Computed values

Sc2Bi3Sb3S12 in R3
functional: SOGGA
CBM effective mass: 0.58 mₑ

B₅P₄Sb in Imm2, No. 44
functional: r2SCAN meta-GGA
remark: doubtful
CBM effective mass: 0.30 mₑ

ZnMg₅S₂Te₄ in Cm, No. 8
functional: HISS
CBM effective mass: 0.23 mₑ

Zn₃BeS₄ in P-4m2, No. 115
functional: DFT-LDA
CBM effective mass: 0.21 mₑ

HfNaKF₆ in P312, No. 149
functional: HSE06 hybrid DFT
CBM effective mass: 0.62 mₑ

GaInLi₂Se₄ in I-42m, No. 121
functional: HSE06 hybrid DFT
CBM effective mass: 0.19 mₑ

NaGaH₄ (sodium tetrahydrogallate) in F-43m, No. 216
functional: DFT (PBEsol)
CBM effective mass: 0.43 mₑ

Ga5P2As2Sb in R3m
functional: HSE06 hybrid DFT
CBM effective mass: 0.09 mₑ